Computed values

Calculations on a neutral Cu antisite on the S site (CuS) (next to 2 Cu, 1 Ga and 1 Mn) in triclinic CuMnGaS3 [P1, #1] (36-atom simulation cell) with SOGGA yield a calculated largest energy gap near the Fermi level of 0.381 eV and a calculated ε(lowest unoccupied) − ε(highest occupied) of 0.381 eV. Calculations on neutral H in an interstitial position (H(i)) in tetragonal La2CoNiN [P4/mmm, #123] (30-atom simulation cell) with DFT (PBEsol) (remark: doubtful: the cells may differ in a second way, such as a distortion that only some of them made, so their differences needn't come from the stated change) yield a mean density of states in a window of roughly ±0.4 eV centred on EF of 0.657 states/eV per atom. With r2SCAN meta-GGA, we obtain for a neutral Ag antisite on the Sb site (AgSb) in monoclinic Ag2SnSbTe4 [P2/m, #10] (32-atom simulation cell) a mean density of states in a window of roughly ±0.4 eV centred on EF of 0.355 states/eV per atom. Calculations on a Br dopant on a S site (BrS) (next to 1 Cr, 2 Ga and 1 Mg) in orthorhombic MgCrGaS4 [Imma, #74] (substituted fraction x = 1/16) with PET-OMat-S (machine-learned potential) yield an energy of substitution of 0.08 eV.